DFT results

According to r²SCAN+rVV10, the reaction H* + H* → H2(g) (recombinative desorption) at neighbouring atoms of two dimers in one row (Si-H and Si-H) on H-covered Si(001)-2×1, with one P atom just under the site (2.36 nm² cell) (remark: this method missed its lab check on barriers) has a barrier height of 1.71 eV and a reverse barrier from the adsorbed products of 0.45 eV.
At the optB88-vdW//r²SCAN+rVV10 level, the reaction ethanedithiol → C2H5S2* + H* (by S-H scission; ethanedithiol = 1,2-ethanedithiol) on amorphous Al2O3 with 7.2 OH per nm² (1.11 nm² cell) (remark: r2SCAN+rVV10 missed its lab check on barriers; one patch of a glass that a learned potential made; the slab has a lower form) shows an activation energy Ea referenced to the adsorbed state of 0.72 eV and a TS energy relative to separated reactants of -0.39 eV.